## ScRuSbO6 (P42nm)
r2SCAN meta-GGA results
minimum Ru–O interatomic distance: 1.97 Å
minimum Sb–O interatomic distance: 1.98 Å
minimum Sc–O interatomic distance: 2.05 Å

## Y4RhSb (P21/m)
r2SCAN meta-GGA results
minimum Y–Rh interatomic distance: 2.68 Å
minimum Y–Sb interatomic distance: 3.12 Å

## MgAlF5 (C2/c)
r2SCAN meta-GGA results
minimum Al–F interatomic distance: 1.77 Å
minimum Mg–F interatomic distance: 1.91 Å

## Ba2NiSn3 (Fmmm, No. 69)
r2SCAN meta-GGA results
minimum Ni–Sn interatomic distance: 2.48 Å
minimum Ba–Sn interatomic distance: 3.67 Å

## La2Co3Sn (R-3m, No. 166)
r2SCAN meta-GGA results
smallest cobalt–cobalt separation d_min: 2.71 Å
minimum Co–Sn interatomic distance: 2.84 Å
minimum La–Co interatomic distance: 3.13 Å

## V5B2As (I4/mcm, No. 140)
r2SCAN meta-GGA results
smallest boron–boron separation d_min: 1.89 Å
minimum V–B interatomic distance: 2.22 Å
minimum V–As interatomic distance: 2.47 Å

## C11H10Br2O2 (P-1, No. 2)
r2SCAN+rVV10 results
minimum C–H interatomic distance: 1.08 Å
minimum C–O interatomic distance: 1.21 Å
smallest carbon–carbon separation d_min: 1.38 Å
minimum C–Br interatomic distance: 1.90 Å

## Rb2LiBiF6 (Fm-3m, No. 225)
r2SCAN meta-GGA results
minimum Li–F interatomic distance: 2.08 Å
minimum Bi–F interatomic distance: 2.26 Å
minimum Rb–F interatomic distance: 3.06 Å

## Ag5Cl2F5 (P-1)
r2SCAN meta-GGA results
minimum Ag–F interatomic distance: 2.16 Å
minimum Ag–Cl interatomic distance: 2.44 Å

## AgGa (R-3m)
r2SCAN meta-GGA results
minimum Ag–Ga interatomic distance: 2.78 Å

## GaUI4 (C2/m, No. 12)
r2SCAN+rVV10 results
minimum U–I interatomic distance: 3.09 Å
minimum Ga–I interatomic distance: 3.24 Å

## SrCu3Ag2 (P6/mmm, No. 191)
r2SCAN meta-GGA results
minimum Cu–Ag interatomic distance: 2.65 Å
minimum Sr–Ag interatomic distance: 3.12 Å

## KTl2RuBr8 (P2/m)
r2SCAN+rVV10 results
minimum Ru–Br interatomic distance: 2.47 Å
minimum Tl–Br interatomic distance: 2.93 Å
minimum K–Br interatomic distance: 3.24 Å

## ordered Rb1.5K0.5ZnSn (Pm, No. 6)
r2SCAN meta-GGA results
minimum Zn–Sn interatomic distance: 2.58 Å
minimum Rb–K interatomic distance: 3.77 Å
smallest rubidium–rubidium separation d_min: 3.78 Å

## BaInGe2S6 (C2/c)
r2SCAN+rVV10 results
minimum Ge–S interatomic distance: 2.24 Å
minimum In–S interatomic distance: 2.58 Å
minimum Ba–S interatomic distance: 3.18 Å

## NbMnAs (Pnma, No. 62)
r2SCAN meta-GGA results
minimum Mn–As interatomic distance: 2.44 Å
minimum Nb–As interatomic distance: 2.65 Å

## C15H18N2O5 (P-1)
r2SCAN+rVV10 results
minimum H–O interatomic distance: 0.98 Å
minimum H–N interatomic distance: 1.03 Å
minimum C–H interatomic distance: 1.08 Å
minimum C–O interatomic distance: 1.22 Å
minimum C–N interatomic distance: 1.33 Å
smallest carbon–carbon separation d_min: 1.38 Å

## ordered Ge0.3125Si0.6875 (Cm, No. 8)
r2SCAN meta-GGA results
smallest silicon–silicon separation d_min: 2.35 Å
minimum Ge–Si interatomic distance: 2.39 Å

## ordered Ta2.5Nb0.5Ir (P-4m2, No. 115)
r2SCAN meta-GGA results
minimum Ta–Nb interatomic distance: 2.56 Å
smallest tantalum–tantalum separation d_min: 2.57 Å
minimum Ta–Ir interatomic distance: 2.86 Å

## ScTi2 (Pmmn)
r2SCAN meta-GGA results
smallest titanium–titanium separation d_min: 2.89 Å
minimum Sc–Ti interatomic distance: 2.99 Å

## Na2Mg2Fe2(SO4)3(SeO4)3 (R3, No. 146)
r2SCAN+U results
minimum S–O interatomic distance: 1.45 Å
minimum Se–O interatomic distance: 1.62 Å
minimum Fe–O interatomic distance: 1.95 Å
minimum Mg–O interatomic distance: 2.02 Å
minimum Na–O interatomic distance: 2.45 Å

## PbTcI6 (C2/m, No. 12)
r2SCAN+rVV10 results
minimum Tc–I interatomic distance: 2.73 Å
minimum Pb–I interatomic distance: 3.21 Å

## CuAu6In (P4/mmm, No. 123)
r2SCAN meta-GGA results
smallest gold–gold separation d_min: 2.82 Å
minimum Cu–Au interatomic distance: 2.82 Å
minimum Au–In interatomic distance: 2.92 Å

## K2NiCr2Se6 (C2/m, No. 12)
r2SCAN meta-GGA results
minimum Ni–Se interatomic distance: 2.43 Å
minimum Cr–Se interatomic distance: 2.53 Å
minimum K–Se interatomic distance: 3.25 Å